Task: estimate the r2SCAN result for a defect pair of a missing Hf atom and an interstitial Li atom in m-HfO2 (remark: the host may rearrange around v_Hf–Li_i(+1); the host may rearrange around v_Hf–Li_i(0)).
Answer: metastable (1+/0) thermodynamic transition level above the valence band edge 0.61 eV